According to HSE06, substitutional Al on an Ga site with added H near the amorphous SiO₂/amorphous InGaZnO₄ interface (a-InGaZnO₄ side of interface 1, d = 2.6 Å) (remark: one site in one model; not checked against measurements) has a passivation reaction energy (negative if exothermic) exchanging atoms with H2 molecules (Fermi level at mid-gap of amorphous InGaZnO4) of -2.09 eV.
At the r2SCAN level, an O vacancy with added 2 H near the interface of amorphous Al2O3 on amorphous In3GaZn2O8 (0.4 Å into the amorphous In3GaZn2O8 from interface 1) (remark: one site in one model; a lower structure may be missing; the passivant doesn't stay bonded at the defect; not checked against measurements) shows a passivation reaction energy (negative if exothermic) exchanging atoms with H2 molecules (Fermi level at mid-gap of amorphous In3GaZn2O8) of -2.22 eV.